First-principles data

With PBEsol, we obtain for Ba4MgTe5 [R-3m] a hole effective mass (harmonic mean over directions) of 0.402 m₀, a G_H of 15.96 GPa, a VRH Young's modulus of 41.48 GPa, an elastic modulus C11 of 50.53 GPa and an elastic modulus C12 of 25.03 GPa.

With PBEsol, we obtain for B4PAs2Sb [Pmm2] (remark: doubtful) a hole effective mass (harmonic mean over directions) of 0.260 m₀.

With PBEsol, we obtain for CsMgAs (cesium magnesium arsenide) [P4/nmm] a hole effective mass (harmonic mean over directions) of 0.665 m₀, a G_H of 16.57 GPa, a VRH Young's modulus of 39.57 GPa, an elastic modulus C11 of 59.18 GPa and an elastic modulus C12 of 7.55 GPa.

Calculations on Fr3At2IBr3Cl3 [Cm] with PBEsol (remark: doubtful) yield a hole effective mass (harmonic mean over directions) of 1.287 m₀.

With PBEsol, we obtain for Pb3ZnSTe3 [Amm2] (remark: doubtful) a hole effective mass (harmonic mean over directions) of 0.264 m₀.

Calculations on RbZnLuBr6 (rubidium zinc lutetium bromide) [P312] with r2SCAN+D3(BJ)+SOC yield a hole effective mass (harmonic mean over directions) of 1.339 m₀.

Calculations on Al3ScO6 [R-3] with mTASK (remark: doubtful) yield a hole effective mass (harmonic mean over directions) of 3.669 m₀.

Calculations on KSnSb (potassium tin antimonide) [R3m] with PBEsol yield a hole effective mass (harmonic mean over directions) of 0.256 m₀, a G_H of 14.52 GPa, a VRH Young's modulus of 36.09 GPa, an elastic modulus C11 of 48.69 GPa and an elastic modulus C12 of 15.02 GPa.

With PBEsol+D3(BJ), we obtain for Sr4MgO5 (strontium magnesium oxide) [I4/mmm] a hole effective mass (harmonic mean over directions) of 0.913 m₀.

With LDA (VWN), we obtain for TiSiC2 [P-4m2] (remark: doubtful: the gap is so narrow that the bands may be inverted) a hole effective mass (harmonic mean over directions) of 0.761 m₀.

With r2SCAN+D3(BJ), we obtain for ordered SnS0.5Se1.5 [C2/m] a hole effective mass (harmonic mean over directions) of 0.404 m₀, a G_H of 20.01 GPa, a VRH Young's modulus of 49.66 GPa and a Poisson's ratio (Voigt–Reuss–Hill average) of 0.241.

With r2SCAN+D3(BJ), we obtain for CaZn3O4 (calcium zinc oxide) [Amm2] (remark: doubtful) a hole effective mass (harmonic mean over directions) of 0.839 m₀.